Compound & Space group & System & Method & Remark & Highest optical phonon frequency at Γ [cm⁻¹] \\
\hline
CuIn & P6₃/mmc & +1.5% uniaxial strain along [1-100] & GGA-PBEsol & doubtful: the k-mesh, or the interpolation on it, may be too coarse; without LO-TO splitting & 246 \\
AgNiTe₂ & R3̄m & - & SevenNet-l3i5 (machine-learned potential) & without LO-TO splitting & 144 \\
RbScO₂ & P6₃/mmc & - & HSE & without LO-TO splitting & 611 \\
Sn₇C & Pmm2 & -0.75% uniaxial strain along [001] & SevenNet-l3i5 (machine-learned potential) & without LO-TO splitting & 415 \\
W₄Nb₂C₃Si₃ & P3m1 & - & GGA-PBEsol & without LO-TO splitting & 702 \\
Ag₂InSnSb₂ & R3m & -2.25% uniaxial strain along [0001] & PET-OMat-S (machine-learned potential) & without LO-TO splitting & 125 \\
WPt5 & P-62m & +3% uniaxial strain along [1-100], other dimensions held & SevenNet-0 (machine-learned potential) & without LO-TO splitting & 117 \\
CaCdSn & P63mc & on the lattice of SrCdSn & GGA-PBEsol & without LO-TO splitting & 174 \\
HfTiSi & P4/nmm & +1.6% uniaxial strain along [110] & HISS & without LO-TO splitting & 374 \\
TaNbSi₂C₄ & P3m1 & -4.5% biaxial strain in the (10-10) plane, other dimensions held & PET-OMat-S (machine-learned potential) & without LO-TO splitting & 823 \\
MgAu₂SiSSe₃ & Cm & - & GGA-PBEsol & without LO-TO splitting & 428 \\
GeSi3C6 & Cm & at 15 GPa & GGA-PBEsol & without LO-TO splitting & 1133 \\